DFT results

* initially bare Cu(111), after adsorbing 9.1 H per nm², reaction 1/2 H2(g) → H(surface), 0.66 nm² cell: r2SCAN+rVV10 (remark: this method missed its lab check) average reaction energy from zero to this coverage -0.36 eV, avg. reaction energy, initial coverage 6.1 nm⁻², final coverage as stated -0.34 eV